[r2SCAN] TiV3Zn2C2 (space group P3m1): magnetic moment per atom = 0.00 Bohr magnetons per atom
[r2SCAN] ErV3Co3Sn6 (space group P6mm) (remark: 4f moments left out; the magnetic order is undecided): magnetic moment per atom = 0.00 Bohr magnetons per atom